Calculated properties

formula  symmetry  system  method  remark  formation energy [eV/atom]  measured
Ti5Pt5Ge2Si3  Imm2  -  hybrid DFT (HSE06)  -  -1.1  -
Y$_{3}$Ni$_{2}$AuIn$_{3}$ intermetallic  #189  -  PET-OMat-S (machine-learned potential)  -  -0.6  -
TaW$_{4}$Mo$_{4}$ intermetallic  #139  -  DFT (PBEsol)  -  -0.1  -
CrRu$_{2}$ intermetallic  #12  -  DFT (r2SCAN)  -  0.1  -
Ti$_{2}$Ni intermetallic  #140  -  SevenNet-0 (machine-learned potential)  -  -0.4  Ti2Ni (Fd-3m): formation enthalpy -0.289 eV/atom (298 K)
Ca2Pd6Ge3  P-62m  -  PET-OMAD-S (machine-learned potential)  -  -0.6  -
SnGe$_{2}$Si$_{3}$C$_{2}$  #6  -  optPBE-vdW  doubtful: it includes the strain energy of another functional's geometry  0.6  -
LaTa2Ir2  I4/mmm  -  DFT (LDA)  -  -0.5  -
In3AlSb4  R3m  -  SevenNet-l3i5 (machine-learned potential)  -  -0.1  -
Ca4Pt2Pd  R-3m  -  MS1  -  -0.7  -
Ca3Y  P4/nmm  -  r2SCAN+SOC  doubtful: it includes the strain energy of another functional's geometry  0.0  -
Bi$_{3}$PS$_{3}$  #11  -  hybrid DFT (HSE06)  doubtful: it includes the strain energy of another functional's geometry  -0.2  -
manganese cobalt germanide Mn$_{2}$Co$_{3}$Ge  #164  -  GAM  doubtful: it includes the strain energy of another functional's geometry  -0.2  -
NbNi2Si2  I4/mmm  -  PET-OMat-S (machine-learned potential)  -  -0.6  -
strontium palladium antimonide SrPdSb  #109  -  DFT (PBEsol)  -  -0.9  -
Sn4Se4S  Cm  -  DFT (PBEsol)  -  -0.4  -
ruthenium cobalt lead oxide RuCoPbO$_{6}$  #149  -  hybrid DFT (HSE06)  doubtful: it includes the strain energy of another functional's geometry  -0.9  -
HgIn2PbI4  C2/m  -  DFT (PBEsol)  -  -0.6  -
YPt$_{2}$Cu intermetallic  #139  -  MS-PBEl  doubtful: it includes the strain energy of another functional's geometry  -0.7  -
Au$_{6}$Ag$_{5}$Cu intermetallic  #71  -  r2SCAN+rVV10  -  -0.1  -
Ti4SnPN2  P-6m2  -  vdW-DF3-opt2  doubtful: it includes the strain energy of another functional's geometry  -1.4  -
Li$_{2}$SeI$_{6}$  #148  2D sheet, 1 ML  PBEsol+D3(BJ)  doubtful: it includes the strain energy of another functional's geometry  -0.9  -
Ti3Ru2  P4/mmm  -  rMS-RPBEl  doubtful: it includes the strain energy of another functional's geometry  -0.6  -
Sc$_{3}$Al$_{5}$Ir$_{4}$Co$_{2}$Ni$_{2}$  #6  -  SevenNet-0 (machine-learned potential)  -  -0.9  -